Computed values

| formula | space group | case | functional | remark | result |
|---|---|---|---|---|---|
| orthorhombic HfO₂ | Pca2₁ | W_Hf center, charge -1, spin 3/2, about C1 symmetry, nucleus: O with 3 Hf at 2.03 to 2.12 Å, 2.79 Å from the atom with the most spin | DD-PBE0 on HSE06 geometries | the electron may be partly the host's own | ¹⁷O hyperfine coupling (Axx + Ayy + Azz)/3 -10.6 MHz; uniaxial hyperfine constant b of the oxygen-17 nucleus (A∥ = a + 2b) -1.11 MHz; ¹⁷O nuclear quadrupole coupling e²Qq/h 0.81 MHz; spin density integrated over the atom's Voronoi cell 0.043 electrons |
| amorphous multicomponent oxide with In, Ga and Zn cations in a mole ratio of 1:4:1 | - | O atom (bonded to 1 In, 1 Ga and 1 Zn; 3.33 Å from the defect) at interstitial H (charge -1; as H on metal; nearest metals In at 1.9 Å, Ga at 1.9 Å, Zn at 2.6 Å, Ga at 2.8 Å and Zn at 3.1 Å) | LAK on r²SCAN geometries | such values missed their lab check; a learned potential made the glass; usually not the lowest form at this charge; includes a lasting rearrangement of the glass | C_Q(¹⁷O) 4.94 MHz |
| nitrided SiO2 on 4H-SiC(11-20) | - | C atom (bonded to 4 Si at 1.83 to 1.91 Å; 2.2 Å from the defect's centre; 2.2 Å into the 4H-SiC from the interface) at interstitial H (charge -1; 3.7 Å into the 4H-SiC from the interface) in a stack | HSE06 ΔSCF | atoms' shifts narrowly missed their lab check; one small model of the interface | shift in the carbon 1s core-electron binding energy from its mean inside the pristine 4H-SiC -0.69 eV |
| the reaction Al(CH3CH(CH2)CH3)3* → Al(CH3CH(CH2)CH3)2* + CH3CH(CH2)CH3* on Al-terminated θ-CuAl2(001) precovered with 1.1 iPr-amd per nm² | - | 1.83 nm² cell, iPr-amd: N,N'-diisopropylacetamidinate | harmonic transition-state theory on rev-vdW-DF2 | this method missed its lab check on clean surfaces' barriers; an adsorbed state may be short-lived; the layer rearranges into a higher form than its reference, and a lower one may exist; the barrier may be far too high, as the top wasn't joined to the reactant; no saddle, as the path falls straight to the products; may be too fast, as any rise to the separated fragments isn't counted | decadic logarithm of the forward rate coefficient in s⁻¹ at 200 °C 5.2; decadic logarithm of the forward rate coefficient in s⁻¹ at 300 °C 6.1; decadic logarithm of the forward rate coefficient in s⁻¹ at 400 °C 6.8 |
| Rh | Fm-3m | step along [001] on the (110) surface, unreconstructed, one layer high, from the vicinal (210) surface with terraces 4.0 Å wide | r²SCAN+rVV10 on rescaled PBEsol geometries | this method missed its lab check; run without spin, though a magnetic state lies lower | formation energy per step-edge period 315 meV; E_step per unit length 83.1 meV/Å |
| film of HfO₂ on SiO₂-covered Si(001) | - | O atom (bonded to 1 P at 1.63 Å and 1 Si at 1.65 Å with an angle of 153°; bonded to the added P; at the Si/SiO2 interface at the channel's lower face) at a Si dangling bond (backed by two Si and one O) with P in place of the Si (charge 0; 0.4 Å into the Si from the Si/SiO2 interface at the channel's lower face) in a stack | PBEsol ΔSCF on HSE06 geometries | atoms' shifts narrowly missed their lab check; one small model of the interface | O 1s binding energy shift with respect to the average peak position within the amorphous SiO₂ on top of the channel without the defect -0.96 eV; initial-state term of the O 1s binding-energy shift relative to the average line in the amorphous SiO₂ on the channel's top face without the defect 0.25 eV; relaxation (final-state) component of the O 1s BE shift with respect to the mean line in the undefected amorphous SiO₂ on the channel's upper face -1.21 eV |
| wurtzite GaN | P6₃mc | (Fᵢ + Sn_Ga) complex, charge +1, spin 1/2, about C1 symmetry, nucleus: Sn with 4 N at 2.05 to 2.07 Å and 1 F at 2.23 Å, part of the defect, 4.08 Å from the atom with the most spin | HSE06 | the isotropic part lacks core polarization | A(¹¹⁹Sn) principal value (smallest in magnitude) 11.4 MHz; ¹¹⁹Sn hyperfine A-tensor eigenvalue with the second-largest absolute value 14.3 MHz; tin-119 hyperfine tensor eigenvalue with the largest absolute value 14.6 MHz |
| an O vacancy holding one H in amorphous Sn-Zn oxide (Sn:Zn = 1:2) | - | - | r²SCAN | a learned potential made the glass; not checked against measurements; leaves out levels buried in the valence band; some of its traps are shallow in r2SCAN, and may ionise in a larger cell | std. dev. over sites of the occupied defect KS level, charge -1 0.43 eV |
| amorphous oxide of Ga and Zn in the atomic ratio 2:1 | - | O atom (bonded to 2 Ga and 1 Zn; 2.71 Å from the defect) at interstitial H (charge +1; as a hydroxyl; nearest metals Ga at 2.3 Å, Ga at 2.4 Å, Ga at 2.6 Å, Ga at 3.3 Å and Ga at 3.3 Å) | r²SCAN | not checked against measurements; a learned potential made the glass; without the cell's charged background, about 0.2 eV higher per unit of positive charge; with the core hole its sign may differ | O 1s XPS binding energy shift (initial-state approximation) referenced to the mean of all O sites in the defect-free film 0.30 eV; ΔEB(O 1s, initial state) with respect to the same site in the defect-free cell 0.03 eV |
| orthorhombic IrSi | Pnma | brittle cleavage parallel to the (101) crystallographic plane, isostructural with MnP, b axis shortest and c longest, split between layers 0.98 Å apart to give two silicon-terminated surfaces | r²SCAN | - | broken-bond density 44.1 per nm²; longitudinal stiffness coefficient C_nnnn along the plane normal n 416 GPa |
| gas-phase protolysis Mo(CH2CHCH2)Cp(CO)2 + HBr → MoCpBr(CO)2 + CH3CHCH2 | - | - | PBE0-D3(BJ)//ωB97X-D3(BJ) | the same calculation in ωB97M-V missed its lab check on activation energies | enthalpic barrier at 298 K from infinitely separated reactants along the singlet reaction path 48.0 kJ/mol |
| amorphous Si2N2O with 1.7 NH2, 3.4 OH and 3.4 NH per nm² | - | etch step (*NH)(*O)SiF2 + HF(g) + NH3(g) → (*NH)SiF3 + *OH + NH3(g) (HF breaking the Si-O back bond, with NH3 as the proton's relay; once the site has reacted with 1 HF), at the Si that starts bonded to F at 1.58, F at 1.60, O at 1.62 and N at 1.68 Å, whose 1.62 Å bond breaks, 1.18 nm² cell | r²SCAN+rVV10 | a proton is already shared or passed in the adsorbed state; one patch of a glass that a learned potential made; one site of one small amorphous model; the surface is metastable, as it has a lower form | ΔE_ZPE, adsorbed reactant to TS 0.10 eV; change in zero-point energy on co-adsorption of the two molecules before they react 0.13 eV |
| Si-C scission of SiF₃-CH₂OH by undissociated HF in water, modelling a low-k film before or after plasma exposure | - | 3 extra explicit H2O, [etchant] = 1 M, associative pathway | ωB97M-V/C-PCM//B3LYP-D4 | this method missed its lab check | ΔGRC relative to isolated reactants (T = 25 °C) 27.5 kJ/mol; G_rel of the 1st TS (Si–F formation with 2-fold H transfer, 25 °C, separated reactants as reference) 35.5 kJ/mol; G_rel of the intermediate (adduct, 25 °C, separated reactants as reference) 7.6 kJ/mol; Gibbs energy of the second transition state relative to the separated reactants (Si-O forms, Si-C breaks and 3 H transfers, 25 °C) 126.8 kJ/mol; Gibbs energy ΔG of the post-reactive complex relative to the reactants at infinite separation (25 °C) -106.4 kJ/mol |
| Ge(111):H (1 H per top Ge) | - | etch step (*Ge)SiHCl2 + HCl(g) → *GeH + SiHCl3(g) (HCl breaking the last Si-Ge back bond), 1.25 nm² surface cell | r²SCAN+rVV10 | - | Si-Cl distance at the transition state (a bond that the reaction forms) 2.73 Å; Ge-H distance at the transition state (a bond that the reaction forms) 1.83 Å; scissile Cl–H bond length in the transition structure 1.82 Å; scissile Si–Ge bond length in the transition structure 2.71 Å; transition-state imaginary frequency ν‡ (lower limit) 566 cm⁻¹ |
| monoclinic ZrO₂ | P2₁/c | (Hᵢ + Nb_Zr) complex, charge -1, spin 1/2, about C1 symmetry, nucleus: O with 3 Zr at 2.13 to 2.23 Å and 1 Nb at 2.24 Å, 2.24 Å from the atom with the most spin | HSE06 | - | smallest-magnitude principal value of the ¹⁷O hyperfine tensor 2.79 MHz; oxygen-17 hyperfine interaction tensor eigenvalue with the middle absolute value 4.80 MHz; largest-magnitude principal value of the ¹⁷O hyperfine tensor -5.41 MHz; A_iso^core(¹⁷O) 0.95 MHz |
| [Co(C₈H₄O₄)(H₂O)₅](aq) | - | octahedral, quartet, ligand bound by 1 carboxyl O; ligand, in any protonation state: phthalate | B3LYP-D4/C-PCM with no outer waters | - | maximum harmonic vibrational wavenumber 3829 cm⁻¹ |
| wurtzite ZnO | P6₃mc | vanadium-for-Zn substitution, charge +1, spin 1, about C3v symmetry, nucleus: O with 4 Zn at 1.97 to 2.01 Å, 3.15 Å from the atom with the most spin | r²SCAN on HSE06 geometries | in a test radical the isotropic part was over 25% off the all-electron value | ¹⁷O hyperfine coupling (Axx + Ayy + Azz)/3 -0.03 MHz; uniaxial hyperfine constant b of the oxygen-17 nucleus (A∥ = a + 2b) -0.29 MHz |
| a regular Al-O bond near the interface of Al2O3 on As-terminated In0.5Ga0.5As(001) | - | 1.0 Å into the amorphous Al2O3 from interface 1, the upper As-terminated (001) face of In0.5Ga0.5As against Al2O3, total charge 0, reaction: Al-O + HCl → Al-Cl + H-O | HISS | one path at one site in one model; the bonds that change differ from those named; an end point may not be fully relaxed; more than one step, with one saddle converged; not checked against measurements | ΔETS vs. neutral site + HCl(g) 2.32 eV |
| GeSe₂ glass | - | reaction Ge-Se + HBr → Ge-Br + H-Se of one molecule with one Ge-Se bond, attack at the Ge of one GeSe3 unit, 2.65 Å bond taken as typical, leaving Se shared by 3 Ge at 97° and 105° to this bond | r²SCAN+rVV10 | this method missed its lab check on reaction energies; a learned potential made the glass; the attacked bond doesn't fully break | ΔGr (T = 25 °C, pi = 1 bar for every gas) 1.16 eV; ΔGr (T = 400 °C, pi = 1 bar for every gas) 1.68 eV; ΔGr (T = 900 °C, pi = 1 bar for every gas) 2.34 eV |
| HfSiO4 | I41/amd | Si on Hf's site next to Ti on Hf's site, charge -1, spin 1/2, about Cs symmetry, nucleus: Hf with 8 O at 2.13 to 2.33 Å, 3.47 Å from the atom with the most spin | r²SCAN on HSE06 geometries | hardly checked against measurements for such a metal; the isotropic part lacks core polarization | ¹⁷⁷Hf isotropic hyperfine parameter a_iso 13.0 MHz; axial part (A∥ − A_iso)/2 of the ¹⁷⁷Hf hyperfine tensor 0.44 MHz |
| (0001)-oriented α-Al₂O₃ with a hydroxylated surface (15.3 bridging OH sites/nm²) | - | band of the O-H stretch of hydrogen-bonded OH bonded to two Al and Ti (the lower in wavenumber of 2 such; one mode per cell) at the reacting site after the step O-SiMe3* + TiCl4 → O-TiCl3* + SiMe3Cl (earlier: SiMe3(NMe2) binds at O-H and loses NMe2 as HNMe2), cell area 1.4 nm² | PBEsol | such values missed their lab check in r2SCAN+rVV10; the product may have lower forms | harmonic frequency 3220 cm⁻¹ |
| amorphous multicomponent oxide with In, Ga and Zn cations in a mole ratio of 1:1:2 | - | O atom (neighbours Zn at 1.86 Å (which has 3 O), Ga at 1.87 Å (4 O), Ga at 1.89 Å (4 O); 3.33 Å from the defect) at an O vacancy (charge +2; the missing O was bonded to 2 In and 1 Ga; nearest metals In at 2.3 Å, In at 2.3 Å, Ga at 3.2 Å, Ga at 3.3 Å and Ga at 3.3 Å) | HSE06 ΔSCF on r²SCAN geometries | not checked against measurements; a learned potential made the glass; includes a lasting rearrangement of the glass; without the cell's charged background, about 0.2 eV higher per unit of positive charge | O 1s core-level shift (CLS) from the mean O binding energy in the pristine film 1.03 eV |
| the aqueous cleavage of the Ge-Si bond of Ge(SiH3)(OH)2-SiH3 (a cluster model of SiGe) by HF2⁻ | - | 6 further explicit waters, etchant at 1 mol/L, associative path | r²SCAN-D4/SMD//B3LYP-D4 | this method missed its lab check | ΔGRC relative to isolated reactants (T = 25 °C) 13.2 kJ/mol; ΔG for forming the first intermediate, an adduct, from the separate reactants at 25 °C 35.6 kJ/mol; ΔG(isolated reactants → transition state 2) for cleavage of the Ge–Si bond at 25 °C 133.6 kJ/mol; relative free energy of the bond-cleaved second intermediate bearing a new group on its center (25 °C, sum of isolated reactants set to zero) 122.7 kJ/mol; Gibbs free energy of TS3 (2 H transfers) relative to the separated reactants at 25 °C 124.0 kJ/mol; Gibbs energy ΔG of the post-reactive complex relative to the reactants at infinite separation (25 °C) -4.7 kJ/mol |
| SiH₃N(CH₃)₂* → SiH₂N(CH₃)₂* + H* on CoSi(100) (Co/Si-terminated) with 2.6 nm⁻² of preadsorbed acetylacetonate | - | 1.56 nm² cell, acac: acetylacetonate | optB88-vdW//rev-vdW-DF2 | the same calculation in rev-vdW-DF2 missed its lab check on clean surfaces' barriers; it may split as it lands | forward activation barrier from the adsorbed reactant 0.23 eV |